Simulation summary

At the RPBE on r2SCAN geometries level, K diffusion via vacancies in Mo [Im-3m] (on the Mo sublattice, in a pair with one Mo vacancy) (remark: not checked against measurements) shows a migration barrier (in all three dimensions) of 1.90 eV, a top of the highest hop in which the guest moves (above the lowest guest-vacancy pair) of 1.90 eV and a solute-vacancy binding energy (positive if they attract) of 1.18 eV.
At the PBEsol on r2SCAN geometries level, Ni interstitial migration in Hf [P6_3/mmc] (remark: not checked against measurements; a lower path may be missing; activation energies built on it missed their lab check) shows a migration barrier (along [001]) of 0.36 eV and a upper bound on the migration barrier (in all three dimensions) of 0.40 eV.
At the DFT (r2SCAN) level, the Ti adatom on Si/Ti-terminated C54 TiSi2(100) (ideal termination, axes in increasing length a, b, c) (remark: this method missed its lab check on pure metals' adatoms; a lower path may exist; may depend on the cell's size; may not be converged with the cell's size; uses lower magnetic states in which it wasn't relaxed; this ideal face wouldn't be stable in equilibrium; the path runs obliquely to this direction) shows a migration barrier (along [0-11]) of 2.07 eV and a migration barrier counted from the lowest metastable state on its path (along [0-11]) of 0.71 eV.
According to RPBE, diffusion of the interstitial C along the coincidence interface of IrAl(110) with O-terminated α-quartz SiO2(0001) (matched at 10:6 surface cells, rotated by 0°, SiO2 strained by 1.4% and -0.6%) (remark: the same calculation in r2SCAN missed its lab check; an idealized interface) has a migration barrier (along [001]) of 2.55 eV, a migration barrier (along [1-10]) of 2.17 eV, a migration barrier in the easiest direction minus the bulk's of 2.02 eV and a migration barrier in the easiest direction minus the bulk's, plus the segregation energy of -2.32 eV.
According to PBEsol on r2SCAN geometries, W migration by the vacancy mechanism in Pd2Si [P-62m] (on Pd's site, paired with a vacancy of Pd) (remark: not checked against measurements; activation energies built on it missed their lab check) has a migration barrier (along [001]) of 1.69 eV, a upper bound on the migration barrier (in all three dimensions) of 2.11 eV and a top of the highest hop in which the guest moves (above the lowest guest-vacancy pair) of 1.69 eV.
At the DFT (r2SCAN) level, Ru interstitial migration in anatase TiO2 (path: the lowest for long-range travel, charge +2) (remark: not checked against measurements) shows a migration barrier of 1.59 eV, a migration volume (positive if pressure raises the barrier) of 0.3 Å³, a slope of the migration barrier with tensile biaxial strain in the (001) plane of -41 meV/%, a slope of the migration barrier with tensile strain under uniaxial stress along [100] (minimum over orientations) of -76 meV/% and a slope of the migration barrier with tensile strain under uniaxial stress along [100] (maximum over orientations) of 42 meV/%.
At the DFT (r2SCAN) level, Sc diffusion via vacancies in Cu [Fm-3m] (on the Cu sublattice, in a pair with one Cu vacancy) (remark: not checked against measurements) shows a migration barrier (in all three dimensions) of 0.73 eV, a top of the highest hop in which the guest moves (above the lowest guest-vacancy pair) of 0.23 eV and a solute-vacancy binding energy (positive if they attract) of 0.28 eV.
According to optB86b-vdW on r2SCAN geometries, Pt migration by the vacancy mechanism in IrAl [Pm-3m] (on Al's site, paired with a vacancy of Al) (remark: not checked against measurements; an upper bound; activation energies built on it missed their lab check) has a migration barrier (in all three dimensions) of 2.45 eV and a top of the highest hop in which the guest moves (above the lowest guest-vacancy pair) of 1.22 eV.